tetragonal P42/nmc ZrO2 with Mg and Mo substituting 6.25% and 6.25% of the cations, respectively, zero stress, one Zr28Mg2Mo2O64 special quasirandom structure (SQS) | r2SCAN+rVV10 | mean qB(Mg) 1.78 e | mean qB(Zr) 2.69 e | mean qB(Mo) 2.82 e | mean qB(O) -1.32 e
magnesium-doped tetragonal HfO2 (P42/nmc), 3.12% of cation sites, with O vacancies on 1.56% (compensating) plus 3.12% (uncompensated) of O sites, zero stress, one Hf31MgO61 special quasirandom structure (SQS) | r2SCAN+rVV10 (remark: the tetragonal cell is distorted, and is tetragonal only on average; the atoms moved further after the cell was relaxed, which leaves some stress) | mean qB(Mg) 1.77 e | mean qB(Hf) 2.65 e | mean qB(O) -1.38 e